Simulation summary

At the r2SCAN level, GaIn4P2As3 (R3m) shows a formation enthalpy of -0.38 eV atom⁻¹.
At the PET-OMat-S (machine-learned potential) level, HfPd8 (I4/mmm) shows a bulk modulus B_0 of 163 GPa.
At the r2SCAN+rVV10 level, V6OsCo (Pm-3) shows a N(E) within ~0.2 eV of E_F of 0.754 states/eV per atom.
At the PBEsol level, TiSSe (I212121) (+2% uniaxial strain along [010], other dimensions held) (remark: without LO-TO splitting) shows a highest optical phonon frequency at Γ of 419 cm-1.